rev-vdW-DF2 predicts that AlH(EtCp) adsorbed on Al/Ir-terminated IrAl(110) has a closest Al(ads)–Ir(surf) contact of 2.53 angstrom, a nearest-neighbour distance from adsorbate Al to surface Al of 2.57 angstrom, a closest C(ads)–Ir(surf) contact of 2.21 angstrom, a closest C(ads)–Al(surf) contact of 2.25 angstrom, a max. C-C bond length (adsorbate) of 1.53 angstrom and a d_Al–C of the adsorbed species of 2.21 angstrom.
rev-vdW-DF2 predicts that the AlH3F adsorbate on Ir(111) (remark: a bond is so stretched that an adsorbate may be little more than its pieces) has a closest Al(ads)–Ir(surf) contact of 2.47 angstrom, a closest H(ads)–Ir(surf) contact of 1.63 angstrom and a d_Al–F of the adsorbed species of 1.65 angstrom.